Computed values

r²SCAN+rVV10 predicts that single H atom on free-standing 1H-MoS<sub>2</sub> (monolayer), O_S substitutional defect on the upper face (remark: r2SCAN+rVV10 missed the one such barrier measured) has an E<sub>TS</sub> for permeation (relative to the free atom) of 0.20 eV, an energy of the penetration transition state referenced to ½ H<sub>2</sub> of 2.53 eV and a transition-state energy for passing through, relative to an adatom on the pristine sheet of 0.96 eV.
DD-RSH-CAM gives Be on Ga's site in β-Ga2O3 (C2/m) (on the 4i site with 4 O neighbours at a mean 1.85 Å) (remark: this charge state isn't settled) a shortest Be–O separation, defect charge +3 of 1.52 Å and a distance of the Be atom from the lattice site, charge +3 of 1.63 Å.
r²SCAN with semicore states gives a Ga atom (bonded to 4 O at 1.84 to 1.90 Å) in amorphous oxide of Ga and Zn in the atomic ratio 1:1 (melt-quench model no. 6, without defects) (remark: such values missed their lab check; a learned potential made the glass) a C_Q (e²qQ/h) of ⁷¹Ga of -16.2 MHz.
HSE06 gives the Ge<sub>Si</sub>–P<sub>Si</sub> complex in beta-Si<sub>3</sub>N<sub>4</sub> (P6<sub>3</sub>/m) (M<sub>tot</sub> = 1 μ_B at q = 0, M<sub>tot</sub> = 0 μ_B at q = -1, metastable state at q = 0) (remark: one charge is never the lowest (negative U); it has rearranged away from the named sites) an ε(−/0) − E<sub>v</sub> of 2.91 eV and an E<sub>c</sub> − ε(−/0) of 2.86 eV.
PBEsol gives the band of the rock of CH3 bonded to C (mixed with the C-C stretch of CH3 bonded to C; the 3rd highest in wavenumber of 3 such; one mode per cell) at the reacting site after the step O-H* + SiMe3(NEt2) → O-SiMe2(NEt2)* + CH4 on hydroxylated α-cristobalite SiO<sub>2</sub>(101) (single silanols, 4.9 OH/nm²) (A<sub>cell</sub> = 1.6 nm²) (remark: not checked against measurements; the product may have lower forms; rough, from few k-points) a per-cell infrared absorption intensity summed over x and y in the surface plane of 3.8 km/mol.
PW6B95-D3(BJ)//ωB97X-D3(BJ) gives vapor-phase SiHCl insertion into a bond of TaF<sub>5</sub> producing Ta(SiHClF)F<sub>4</sub> (remark: the same calculation in ωB97M-V missed its lab check on transition metals' reaction enthalpies) a molar reaction enthalpy Δ<sub>r</sub>H at T = 298 K of -146.0 kJ mol⁻¹.
r²SCAN on r²SCAN+rVV10 geometries gives a surface Si atom (bonded to 3 Ge, and to O of the adsorbate; 3.3 Å below the adsorbate-free surface's top heavy atom) beside reacted RuO4 (split into O2Ru (on Ge and Si), O (on Ge and Si) and O (on Si)) on Si<sub>0.5</sub>Ge<sub>0.5</sub>(100)-(2×1) with the dangling bond of every dimer atom saturated by one Cl (adsorbate coverage of 0.82 per nm²) (remark: one random arrangement of the alloy; other products may be lower) a net Bader charge of the silicon atom in the ground state of 1.09 e and a Bader atomic charge q(Si) in the core-hole final state, hole charge counted of 0.34 e.
rev-vdW-DF2 gives H<sub>2</sub>O adsorbed on the Mo(321) surface with 2.4 preadsorbed Cp ligands per nm² (lateral cell area: 1.67 nm²) (remark: the layer has a lower arrangement that the search missed) a net QTAIM charge on the adsorbate of -0.10 e, a Δφ on adsorption of 0.02 eV and a highest harmonic wavenumber of the adsorbate of 3527 cm^-1.